{"compound": "gas-phase oxidative addition of SiHCl₃ to NiCl₂ to form NiH(SiCl₃)Cl₂", "method": "PBE0-D3(BJ)//ωB97X-D3(BJ)", "remark": "the same calculation in ωB97M-V missed its lab check on transition metals' reaction enthalpies; a species has a lower, rearranged form; a species has a lower isomer; a species is a high-lying quintet, not what would really form", "enthalpy of reaction at 298 K [kJ mol⁻¹]": 307.0}
{"compound": "pristine Mo(110)", "system": "band of the antisymmetric deformation of CH3 bonded to three Mo (mixed with the umbrella of CH3 bonded to three Mo; the lower in wavenumber of 2 such; one mode per cell) at the reacting site after the step OMe* → O* + CH3* (earlier: OMe is adsorbed alone), 1.1 nm² cell", "method": "r²SCAN+rVV10", "remark": "such values missed their lab check in r2SCAN+rVV10; the product may have lower forms", "harmonic vibrational wavenumber ν̃ [cm-1]": 1266, "ω_harm (D in place of H) [cm-1]": 920}
{"compound": "bare Co(0001)", "system": "surface Co atom (bonded to 9 Co, and to Cl of the adsorbate; level with the adsorbate-free surface's top heavy atom; one of 6 alike) beside reacted GaCl3 (split into ClGa (on Co) and 2 × Cl (on Co)), coverage 1.19 per nm²", "method": "PBEsol ΔSCF on r²SCAN+rVV10 geometries", "remark": "its lab check passed, but had no case like this; other products may be lower; about the mean of a spin-split line", "ΔBE(Co 2p3/2) vs. the substrate peak [eV]": -0.25}
{"compound": "wurtzite gallium nitride", "system": "pair made of substitutional B on the Ga site and substitutional P on the N site, charge +1, spin 1/2, about Cs symmetry, nucleus: B with 3 N at 1.57 to 1.58 Å and 1 P at 2.15 Å, part of the defect, 2.15 Å from the atom with the most spin", "method": "DD-PBE0 on HSE06 geometries", "remark": "this charge is never the stable one", "a_iso(¹¹B) [MHz]": -19.9, "¹¹B anisotropic hyperfine constant b (A∥ = a + 2b) [MHz]": 4.41, "e²qQ/h for ¹¹B [MHz]": 2.09, "Voronoi spin population of the atom [electrons]": 0.055}
{"compound": "breakdown of RhCl(PF₃)₂* into RhCl(PF₃)* and PF₃* on an Rh(211) surface carrying a preadsorbed Al layer of 5.6 atoms per nm²", "system": "1.78 nm² cell", "method": "harmonic transition-state theory on optB88-vdW//rev-vdW-DF2", "remark": "the same calculation in rev-vdW-DF2 missed its lab check on clean surfaces' barriers; an adsorbed state may be short-lived; it may split as it lands; may be too fast, as any rise to the separated fragments isn't counted", "log10 of the forward rate constant in s⁻¹ at 200 °C": 8.9, "log10 of the forward rate constant in s⁻¹ at 300 °C": 9.6, "log10 of the forward rate constant in s⁻¹ at 400 °C": 10.0}
{"compound": "fluorinated (001)-oriented m-HfO₂ slab with 7.6 bridge-bonded F atoms per nm²", "system": "Si atom (in Cl3Si; bonded to 3 Cl, and to O of the surface) of reacted SiCl4 (split into Cl3Si (on Hf and O) and Cl (on Hf)), coverage 0.95 per nm²", "method": "PBEsol ΔSCF on r²SCAN+rVV10 geometries", "remark": "its lab check passed, but had no case like this; one of several forms of this termination; the surface is metastable, as it has a lower form; other products may be lower", "Si 2p3/2 core-level binding energy (CLBE, from the surface's pre-adsorption vacuum level, aligned to one measured peak) [eV]": 108.90}
{"compound": "Mo₃Al", "space_group": "Pm-3n, No. 223", "system": "V_Mo–P complex, P next to 11 Mo and 1 Al, one Al atom moved from its own site to a site of Mo", "method": "r2SCAN meta-GGA", "remark": "not checked against measurements", "interstitial P–vacancy binding energy without zero-point correction (positive = attractive) [eV]": 6.82, "binding energy Eb between the vacancy and the P interstitial (zero-point vibrations included, positive if binding is favourable) [eV]": 6.86}
{"compound": "gaseous Mo(CO)4(py)", "system": "name: tetracarbonyl(pyridine)molybdenum", "method": "ωB97M-V//ωB97X-D3(BJ)", "cation relaxation energy (E_relaxed − E_neutral geometry) [eV]": -0.33, "energy of the optimised anion relative to the vertically formed anion [eV]": -0.09}